{"compound": "ZrTiN2O", "space_group": "Cc", "system": "-3% biaxial strain in the (001) plane, other dimensions held", "method": "DFT-r2SCAN", "electron effective mass [m_e]": 1.06}